DFT results

r2SCAN run on ordered Mg0.5Zn0.5Se (space group P4/mmm) (remark: doubtful) finished: density of states within about 0.2 eV of the Fermi level = 0.072 states/eV per atom
PBE run on ordered In0.25Ga0.75As (space group Amm2) finished: calculated gap between filled and empty levels = 0.000 eV